We ran LAK on Ca2Ta2O7 (Fd-3m) (at 7.5 GPa) and found that its calculated band gap is 2.83 eV.

When TaVSi2P2 (#99) (at the lattice parameters of TaVSi2As2) is calculated with hybrid DFT (HSE06), the wavenumber of the lowest-lying optical phonon at the Brillouin zone centre (negative if imaginary) is 125.8 1/cm.

When GaB2N2P (#119) (-1.5% isotropic strain within the (110) plane) is calculated with DFT (r2SCAN), the strain energy per atom is 6.450 meV/atom and the average in-plane normal stress (+ tensile, − compressive) is -7.032 GPa.

When Mg2HgZn2S5 (#119) (pressurized to 1.5 GPa) is calculated with DFT (PBEsol), the wavenumber of the lowest-lying optical phonon at the Brillouin zone centre (negative if imaginary) is 31.90 1/cm, the relative permittivity εr (electronic contribution, averaged over directions) is 5.777, the directionally averaged long-wavelength refractive index is 2.404 and the ne − no is -0.074.

We ran HSE06+D3(BJ) on Ga4Te3Se (Pm) and found that its calculated band gap is 0.78 eV.

We ran AM05 on Ti4RhPd (#123) and found that its mean density of states in a window of roughly ±0.2 eV centred on EF is 0.686 states/eV per atom.

We ran DFT (PBEsol) on MgHgS2 (#160) and found that its incompressibility is 59 GPa.

When cubic magnesium peroxide (-2% isotropic strain within the (001) plane) is calculated with DFT (PBEsol), the volume per atom is 9.2 Å³/atom.